Calculated properties

Within RPA@r2SCAN, SnHfO4 (Pmmm) is found to have a formation energy of -2.8 eV atom⁻¹.
Ni<sub>5</sub>AlAs (P4/mmm, No. 123) was studied in LAK, where its formation energy equals -0.3 eV atom⁻¹.
Within vdW-DF2, Mg<sub>3</sub>GaO (Pm-3m, No. 221) is found to have a formation energy of -1.1 eV atom⁻¹.
Ba<sub>2</sub>CaB<sub>2</sub>Te<sub>2</sub>Se<sub>4</sub> (P-1, No. 2) was studied in SevenNet-0+D3(BJ) (machine-learned potential), where its formation energy equals -1.1 eV atom⁻¹.